According to LAK on r2SCAN geometries, a Zn atom (neighbours O at 1.96, 1.96 and 2.08 Å; nearest metal Zn at 2.89 Å; 1.95 Å from the defect) at an O vacancy holding one H (charge 0; as H on metal; the missing O was bonded to 1 Ga and 2 Zn; nearest metals Ga at 1.8 Å, Zn at 1.9 Å, Zn at 2.1 Å, Zn at 2.8 Å and Zn at 3.8 Å) in reduced-density amorphous InGaZnO4 (ρ = 5.24 g cm⁻³) (remark: not checked against measurements; a learned potential made the glass; it may ionize in a larger cell; the isotropic part lacks core polarization; this form is never the stable one in HSE06) has an isotropic ⁶⁷Zn hyperfine coupling constant of 249 MHz, a ⁶⁷Zn hyperfine coupling A_xx (smallest-magnitude principal value) of 239 MHz, a ⁶⁷Zn hyperfine coupling A_yy (intermediate-magnitude principal value) of 242 MHz and a largest-magnitude principal value of the ⁶⁷Zn hyperfine tensor of 265 MHz.

At the LAK on r2SCAN geometries level, a Zn atom (neighbours O at 1.92, 1.93, 1.99 and 2.08 Å; nearest metal Zn at 2.84 Å; 4.91 Å from the defect) at an O vacancy holding one H (charge 0; as H on metal; the missing O was bonded to 1 Ga and 3 Zn; nearest metals Ga at 1.8 Å, Zn at 1.9 Å, Zn at 2.4 Å, Zn at 2.7 Å and Ga at 2.9 Å) in amorphous indium gallium zinc oxide with an atomic ratio of In:Ga:Zn = 1:3:6 (remark: not checked against measurements; a learned potential made the glass; it may ionize in a larger cell; the isotropic part lacks core polarization; this form is never the stable one in HSE06) shows an isotropic ⁶⁷Zn hyperfine coupling constant of 22.0 MHz, a ⁶⁷Zn hyperfine coupling A_xx (smallest-magnitude principal value) of 20.9 MHz, a ⁶⁷Zn hyperfine coupling A_yy (intermediate-magnitude principal value) of 21.4 MHz and a largest-magnitude principal value of the ⁶⁷Zn hyperfine tensor of 23.7 MHz.